| Compound | Case | Method | Remark | E_sol (from bixbyite Gd2O3, releasing m-HfO2) [eV per Gd] |
|---|---|---|---|---|
| freestanding (101)-oriented tetragonal HfO2 (P42/nmc) thin film with a thickness of 6 cation layers | indexed on a 3.6 × 3.6 × 5.2 Å cell, with 2 H2O taken up on each face, doped with 2 Gd for Hf and 1 O vacancy per 45 Å² cell, dopants in the outermost cation layer at the face with the lower vacuum level before doping | r2SCAN on r2SCAN+rVV10 geometries | not checked against measurements; includes the doped film's leaving its phase | -0.849 |